First-principles data

Formula; Symmetry; Case; Theory; Remark; Result
non-crystalline In-Ga oxide of metal composition In:Ga = 1:1; -; "In atom (with a share of the trapped electrons; neighbours O at 2.16, 2.18, 2.23 and 2.32 Å; nearest metal In at 2.94 Å; 2.05 Å from the defect) at an O vacancy (charge 0; the missing O was bonded to 4 In; nearest metals In at 1.7 Å, In at 2.1 Å, In at 2.5 Å, In at 2.6 Å and Ga at 3.8 Å)"; r2SCAN; "not checked against measurements; a learned potential made the glass; includes a lasting rearrangement of the glass; with the core hole its sign may differ"; "initial-state In 1s binding-energy shift (relative to its element's mean in the defect-free film) 0.24 eV; initial-state In 1s binding-energy shift (relative to the same atom without the defect) 0.20 eV"
gaseous Mo(CO)5(PMe3); -; name: pentacarbonyl(trimethylphosphine)molybdenum; ωB97X-D3(BJ); -; "Hirshfeld charge on the Mo atom 0.13 e; least positive Hirshfeld charge on one carbonyl ligand -0.09 e; most positive Hirshfeld charge on one carbonyl ligand -0.07 e; Hirshfeld charge on the trimethylphosphine ligand 0.23 e"
amorphous indium gallium zinc oxide with an atomic ratio of In:Ga:Zn = 5:1:3; -; "Zn atom (neighbours O at 1.94, 2.02 and 2.03 Å; H at 1.65 Å; nearest metal Zn at 2.87 Å; 1.65 Å from the defect) at interstitial H (charge -1; as H on metal; nearest metals Zn at 1.7 Å, In at 1.8 Å, Zn at 2.6 Å, Zn at 3.1 Å and Ga at 3.2 Å)"; LAK on r2SCAN geometries; "such values missed their lab check; a learned potential made the glass; usually not the lowest form at this charge"; "quadrupole coupling C_Q of ⁶⁷Zn 24.4 MHz; field-gradient asymmetry η 0.19"
polar o-phase (Pca21) ZrO₂ (011) film with 8 layers of metal ions and vacuum on both sides; -; Ps along c, 1 × (OH⁻ on the + face, H⁺ on the − face) adsorbed per cell of area 38 Å²; r2SCAN on r2SCAN+rVV10 geometries; "not checked against measurements; rough, as the bare film leaves this phase"; energy change from the bare film (per pair of charges put on the faces, taking up H2O, negative if favorable) -0.815 eV
hydroxylated wz-ZnO(0001) slab with a bridging OH surface density of 5.6 nm⁻²; -; tetrakis(dimethylamido)hafnium adsorbed, cell footprint 1.08 nm²; r2SCAN+rVV10; "includes a rearrangement of the surface; the polar slab has an unscreened field"; "change in the cell's dipole moment on adsorption (positive if its positive end points outward) -0.62 e Å; zero-point correction to the adsorption energy 0.15 eV; harmonic entropy of adsorption (250 °C, 1 bar) -305 J/(mol K)"
monoclinic hafnium oxide; -; In-for-Hf substitution, N_defect = 1e20 cm^-3, charge state -1, free-carrier scattering omitted; PBEsol (partly with r2SCAN force constants) + T-matrix and Boltzmann transport; "the same calculation in r2SCAN missed its lab check on dopants that give free carriers; the host's anharmonic force constants fit less well than usual"; "mean phonon-defect scattering rate from the mass change alone (1.5 THz) 0.16 ns⁻¹; mean phonon-defect scattering rate from the mass change alone (2 THz) 0.55 ns⁻¹; mean phonon-defect scattering rate from the mass change alone (3 THz) 3.9 ns⁻¹; mean phonon-defect scattering rate from the mass change alone (4 THz) 16 ns⁻¹; mean phonon-defect scattering rate from the mass change alone (6 THz) 28 ns⁻¹; mean phonon-defect scattering rate from the mass change alone (8 THz) 33 ns⁻¹"
wz-AlN with a cation-site Sc concentration of 41.7%; -; (0001) film, εxx = εyy = +3%, single SQS cell (Al₂₈Sc₂₀N₄₈); r2SCAN+rVV10; -; "volume per cation site 23.53 Å³; c/a ratio 1.374; mean internal parameter u 0.4315; mean in-plane stress (positive if tensile) 4.8 GPa"
gaseous Mo(NCMe); -; name: (acetonitrile)molybdenum; ωB97M-V//ωB97X-D3(BJ); not checked against measurements; "vertical ionization energy 6.96 eV; adiabatic ionization energy (the cation is rearranged) 5.40 eV"
GaMg; #88; after r2SCAN structural relaxation; r2SCAN + SOC; -; mean Fermi velocity 8.39 ×10⁵ m/s
Pbcn Hf₀.₅Zr₀.₅O₂ doped with W on 6.25% of cation sites, charge-compensated by vacancies on 3.12% of cation sites; -; σ = 0, single SQS configuration, Zr₁₅Hf₁₄W₂O₆₄; PBEsol; not checked against measurements; energy relative to the polar Pca21 phase 65.4 meV per formula unit
10-cation-layer free-standing (112̄0) slab of hexagonal wurtzite AlN (P63mc); -; 1 NH₃ adsorbed on each surface per 27 Å² cell; one-shot HSE06 on r2SCAN+rVV10 orbitals and geometries; "not checked against measurements; sensitive to the arrangement of H; the k-mesh can miss a band edge"; "ionisation energy (mean of both faces) 6.09 eV; electron affinity (mean of both faces) 1.84 eV; calculated band gap (counting any surface states) 4.25 eV"
bare tungsten(110); -; "reaction [C2H3O2]* + Hf(MeCp)2Me(OMe) → Me* + [C2H3O2]Hf(MeCp)2(OMe)* (Hf(MeCp)2Me(OMe) = methoxo(methyl)bis(methylcyclopentadienyl)hafnium) at a full inhibitor layer of acetic acid (bound by AcOH → C2H3O2* + ½ H2; 7.4 per nm²), cell footprint 1.48 nm²"; rev-vdW-DF2//r2SCAN+rVV10; "not checked against measurements; from a constrained structure, not a true saddle; its electronic state is in doubt"; activation barrier (from the adsorbed state) 7.26 eV
electron-impact ion-pair formation from gas-phase ReO₃ giving ReO₂⁺ and O⁻; -; -; r2SCAN-D4//ωB97X-D3(BJ); "not checked against measurements; a ground state's spin is unsure"; thermochemical threshold energy at 0 K 14.50 eV
amorphous InGaZnO4; -; "Ga atom (bonded to 4 O; 3.05 Å from the defect) at interstitial H (charge -1; as H on metal; nearest metals Ga at 1.8 Å, In at 2.0 Å, Ga at 2.9 Å, In at 2.9 Å and In at 3.0 Å)"; LAK on r2SCAN geometries; "such values missed their lab check; a learned potential made the glass; usually not the lowest form at this charge"; quadrupole coupling C_Q of ⁷¹Ga 22.4 MHz
nickel monosilicide (NiSi); #62; Ge-for-Si substitution; r2SCAN; -; "Bader charge of Ge 0.21 e; magnetic moment of Ge 0.0 μB; relaxation volume 2.8 Å³; shortest Ge-Ni distance 2.31 Å; shortest Ge-Si distance 2.69 Å"
CH₃NC(CH₃)N* → CH₃NC(CH₂)N* + H* on the Al-terminated RuAl(100) surface; -; -; r2SCAN+rVV10//rev-vdW-DF2; "the same calculation in rev-vdW-DF2 missed its lab check; the program warned about an electronic state"; activation barrier from the adsorbed reactant 1.25 eV
non-crystalline In-Zn oxide of metal composition In:Zn = 1:3; -; O atom (neighbours Zn at 1.95 Å (which has 4 O), Zn at 2.00 Å (4 O), Zn at 2.03 Å (4 O), Zn at 2.10 Å (4 O)), sample 4, generated by quenching, no defect introduced, smeared by 1 eV, energy axis anchored to the peak position measured for ZnO; r2SCAN with a full core hole; "not checked against measurements; a learned potential made the glass"; "peak cross-section of the O K-edge absorption (1st of 2 peaks) 1.35 Mb; peak cross-section of the O K-edge absorption (2nd of 2 peaks) 0.62 Mb"
pair of neutral Na and Ge atoms in vacuum; -; lowest-lying state found, unrestricted orbitals; scalar-relativistic r2SCAN; -; "net number of unpaired spins (0.45 Å apart) 1; net number of unpaired spins (0.5 Å apart) 1; net number of unpaired spins (0.6 Å apart) 1; net number of unpaired spins (0.7 Å apart) 1; net number of unpaired spins (0.8 Å apart) 1; net number of unpaired spins (0.9 Å apart) 1"
non-crystalline Ga-Zn oxide of metal composition Ga:Zn = 5:1; -; 102 O atoms, pristine structure from quench run 1; r2SCAN; "such values missed their lab check; a learned potential made the glass"; "mean size of the quadrupole coupling C_Q of ¹⁷O (over all) 4.79 MHz; mean size of the quadrupole coupling C_Q of ¹⁷O (over the 80 bonded to 3 metals) 5.34 MHz; mean size of the quadrupole coupling C_Q of ¹⁷O (over the 20 bonded to 4 metals) 2.58 MHz"
diamond-structure Ge (Fd-3m) in which Sb replaces 1.56% of the atoms (N_Sb = 6.8×10²⁰ cm⁻³); -; neutral dopants in a periodic supercell, undoped r2SCAN lattice parameters, without SOC, CBM taken at L; HSE06 on r2SCAN geometries; "not checked against measurements; the band edge that is followed isn't the host's outermost in this method"; calculated band gap of the undoped host 0.734 eV
dissociative electron capture by gaseous OsO₂F to give OsO₂⁻ and atomic fluorine; -; -; ωB97M-V//ωB97X-D3(BJ); not checked against measurements; thermochemical threshold energy at 0 K 2.04 eV
Hf₀.₅Zr₀.₅O₂:Mg (6.25 cat%) in the monoclinic P21/c phase with compensating V_O on 3.12% of sites; -; σ = 0, single SQS configuration, Hf₁₅Zr₁₅Mg₂O₆₂; HSE06 on r2SCAN+rVV10 geometries; not checked against measurements; "highest filled level relative to the polar Pca21 phase's (aligned at the anions) -0.04 eV; lowest empty level relative to the polar Pca21 phase's (aligned at the anions) -0.16 eV"
amorphous In-Ga oxide (In:Ga = 3:1); -; "In atom (neighbours O at 2.10, 2.10, 2.12, 2.17 and 2.21 Å; nearest metal In at 3.17 Å; 2.52 Å from the defect) at an O vacancy (charge +2; the missing O was bonded to 3 In and 1 Ga; nearest metals Ga at 1.9 Å, In at 2.3 Å, In at 2.5 Å, In at 2.5 Å and In at 3.4 Å)"; r2SCAN ΔSCF; "not checked against measurements; a learned potential made the glass; includes a lasting rearrangement of the glass; without the cell's charged background, about 0.2 eV higher per unit of positive charge"; core-level In 3d binding-energy shift (relative to its element's mean in the defect-free film) 0.15 eV
reaction Ta(N(CH3)2)3(NH)* + H* → Ta(N(CH3)2)2(NH)* + HN(CH3)2* on N-terminated ε-TaN(10-11); -; -; rev-vdW-DF2; "this method missed its lab check; the saddle is only one stage's, and another may be higher; a much lower path may exist; DFT didn't follow the whole path"; activation barrier from the separately adsorbed reactants 1.97 eV